DFT results

Q: What does PBEsol give for a (010) film of Nb3Mo2Ru (about 14 Å thick ({110} on the underlying cubic axes), with Co for the outermost Ru)?
A: The computed band gap E$_g$ is 0.0 eV.

Q: What does LDA give for neutral interstitial C in YNi$_3$AlB (P6/mmm, #191) (36-atom cell, chemical potentials of the pure elements) (remark: doubtful: it includes the strain energy of another functional's geometry)?
A: The defect formation energy is 1.7 eV.

Task: estimate the PBEsol result for Co3Ni3In2 (Fmmm) (remark: doubtful: the cell and its end members may not have kept one structure).
Answer: alloy formation enthalpy from the Pm$\bar{3}$m parent compounds Ni$_3$In and Co$_3$In 13.27 meV atom⁻¹

Task: estimate the LDA result for a neutral Bi vacancy defect (6-fold site) in Bi$_5$S$_8$ (F$\bar{4}$3m, #216) (26-atom simulation cell, Bi-rich chemical potentials) (remark: doubtful: it includes the strain energy of another functional's geometry).
Answer: defect formation energy 4.5 eV

Task: estimate the r2SCAN result for CaRuB (P4/nmm, #129).
Answer: lattice parameter a 3.988 Å, c 8.058 Å, theoretical density 3.938 g/cm³, ⟨d$_{NN}$⟩ 2.374 Å and shortest interatomic distance d$_{min}$ 2.094 Å

Q: What does SCAN give for TiNbPd$_2$Si$_2$ (Pmn2$_1$, #31) (remark: doubtful: the average over energy may be far from the value at the Fermi level itself, and can even change the other way)?
A: The density of states within about 0.4 eV of the Fermi energy is 0.527 states/eV per atom.

In experiments on undoped MgSiO3 (enstatite, Pbca), the band gap is 8.8 eV (300 K, normal-incidence specular reflectance).
Q: What does r2SCAN give for Pt substituting for Mg in bridgmanite (MgSiO3) (Pnma) (1 in 8) (remark: doubtful)?
A: The computed largest spacing between adjacent energy levels near the Fermi level is 1.885 eV.

Q: What does PBEsol give for Ru substituting for Fe in NaFeS2O8 (C2/m) (1 in 4) (remark: not the ground state)?
A: The computed largest spacing between adjacent energy levels near the Fermi level is 0.270 eV and the computed energy of the lowest unoccupied state relative to the highest occupied state is 0.000 eV.

Task: estimate the PBEsol result for the (1 0 0) face of Pt$_7$Sn$_3$ (C2/m, #12) (15.2 Å thick film).
Answer: E$_{surf}$ 1.1 J/m2

Q: What does r2SCAN give for the (1 1 0) face of MgLa$_2$Al (P4/mmm, #123) (5.3 Å thick film)?
A: The E$_{surf}$ is 0.8 J/m2.

Task: estimate the SOGGA result for La$_2$LuScO$_6$ (P3m1, #156) (remark: doubtful).
Answer: reciprocal of the direction-averaged inverse hole effective mass 2.316 m_0

Task: estimate the HSE06 result for a substitutional Nb impurity at the Sn site in MgGa$_2$SnN$_4$ (I$\bar{4}$2m, #121) (substitution level 1/4) (remark: doubtful: it includes the strain energy of another functional's geometry).
Answer: energy of substitution -1.3 eV

Q: What does PBEsol give for AuCu$_5$Sn$_5$Bi (P1, #1)?
A: The density of states within about 0.4 eV of the Fermi energy is 0.372 states/eV per atom.

Q: What does HSE06 give for the (1 1 0) face of Co$_4$AgAl$_5$ (P4/mmm, #123) (6.0 Å thick film)?
A: The computed band gap E$_g$ is 0.0 eV.

Task: estimate the PBEsol result for the (0 1 0) face of RhNi$_3$Si$_2$ (Pmc2$_1$, #26) (20.7 Å thick film).
Answer: density of states within about 0.2 eV of the Fermi energy 0.303 states/eV per atom

Task: estimate the LDA result for In substituting for Si in Ge5Si (P31m) (1 in 6) (remark: doubtful: it includes the strain energy of another functional's geometry).
Answer: energy of substitution 0.6 eV

Q: What does TASK give for the (0 1 0) face of BeCuGaSe$_3$ (Cm, #8) (7.7 Å thick film)?
A: The valence band maximum below the vacuum level is 5.2 eV.

Task: estimate the LDA result for a two-dimensional (2D) nanosheet of P (P$\bar{3}$m1, #164) (number of layers: 3).
Answer: cleavage energy E$_{cl}$ 0.4 J/m2

Task: estimate the HISS result for the (1 0 1) face of W$_3$RuIr$_2$ (P4/mmm, #123) (10.7 Å thick film) (remark: doubtful: it includes the strain energy of another functional's geometry).
Answer: E$_{surf}$ 3.8 J/m2

Q: What does HSE06 give for the (1 1 0) face of VMo$_3$ (Fm$\bar{3}$m, #225) (6.5 Å thick film)?
A: The computed band gap E$_g$ is 0.0 eV.

Q: What does r2SCAN give for a substitutional Cu impurity at the Mg site in MgPtO$_3$ (R3c, #161) (substitution level 1/8)?
A: The total spin magnetic moment of the cell is 1.001 μ_B and the largest single-site spin moment (m$_{max}$) is 0.662 μ_B.

Task: estimate the PBEsol result for Al$_7$P$_4$SbAs$_2$ (P1, #1).
Answer: estimated Vickers hardness (empirical correlation) 6.166 GPa, longitudinal wave velocity of the polycrystalline aggregate 6.483 km s⁻¹, aggregate shear-wave velocity V$_S$ 3.618 km s⁻¹ and Debye temperature from elastic constants 426.6 K

Q: What does r2SCANh give for a neutral P vacancy in SrLaPSe (R3m) (28-atom cell) (remark: doubtful: the k-mesh, or the interpolation on it, may be too coarse)?
A: The computed largest spacing between adjacent energy levels near the Fermi level is 1.480 eV and the total spin magnetic moment of the cell is 1 μ_B.

Q: What does HSE06 give for Mg5Sc3 (I4/mmm)?
A: The density of states within about 0.2 eV of the Fermi energy is 0.553 states/eV per atom.